Simulation summary

Sc₂MgPd₃ (P3̄m1) by DFT-r2SCAN → nearest neighbours (Mg–Pd) 2.77 Å, nearest neighbours (Sc–Pd) 2.77 Å
RaCm₂Si₂S₈ (Cc) by r2SCAN+rVV10 → nearest neighbours (Si–S) 2.10 Å, nearest neighbours (Cm–S) 2.75 Å, nearest neighbours (Ra–S) 3.11 Å
Pd₈Al₂Ge (Immm) by DFT-r2SCAN → nearest neighbours (Pd–Al) 2.55 Å, nearest neighbours (Pd–Ge) 2.58 Å
La₅Rh₂Sb (I4/mcm) by DFT-r2SCAN → nearest neighbours (La–Rh) 2.96 Å, nearest neighbours (La–Sb) 3.47 Å
CsDySiS4 (P212121) by r2SCAN+rVV10 → nearest neighbours (Si–S) 2.10 Å, nearest neighbours (Dy–S) 2.76 Å, nearest neighbours (Cs–S) 3.41 Å
Nb₄Pt (C2/m) by DFT-r2SCAN → nearest neighbours (Nb–Nb) 2.70 Å, nearest neighbours (Pt–Pt) 2.78 Å
Rb₂ScInBr₆ (R3̄) by r2SCAN+rVV10 → nearest neighbours (Sc–Br) 2.65 Å, nearest neighbours (In–Br) 3.16 Å, nearest neighbours (Rb–Br) 3.42 Å
La₃YCu₂O₈ (P4mm) by r2SCAN+U → nearest neighbours (Cu–O) 1.98 Å, nearest neighbours (Y–O) 2.27 Å, nearest neighbours (La–O) 2.36 Å
Sr2PdGa3Al4 (P-4m2) by DFT-r2SCAN → nearest neighbours (Ga–Al) 2.55 Å, nearest neighbours (Pd–Al) 2.55 Å, nearest neighbours (Sr–Ga) 3.32 Å
HgHfCl6 (R-3) by r2SCAN+rVV10 → nearest neighbours (Hf–Cl) 2.45 Å, nearest neighbours (Hg–Cl) 2.67 Å
C10H13CuN3O6 (P-1) by r2SCAN+rVV10 → nearest neighbours (N–Cu) 1.95 Å
InGaSn₅ (P4/mmm) by DFT-r2SCAN → nearest neighbours (Ga–Sn) 2.96 Å, nearest neighbours (In–Sn) 3.33 Å
Ti₃VGa₂ (P3̄m1) by DFT-r2SCAN → nearest neighbours (Ti–Ga) 2.59 Å, nearest neighbours (Ti–V) 2.70 Å
Y₂Al (Cmcm) by DFT-r2SCAN → nearest neighbours (Y–Al) 3.08 Å
SrCaCo (C2/m) by r2SCAN+rVV10 → nearest neighbours (Co–Co) 2.25 Å, nearest neighbours (Ca–Co) 2.94 Å, nearest neighbours (Sr–Co) 3.02 Å
Ca₂YCu₂Al₇ (R3̄m) by DFT-r2SCAN → nearest neighbours (Cu–Al) 2.51 Å, nearest neighbours (Al–Al) 2.72 Å, nearest neighbours (Y–Cu) 3.18 Å, nearest neighbours (Ca–Al) 3.23 Å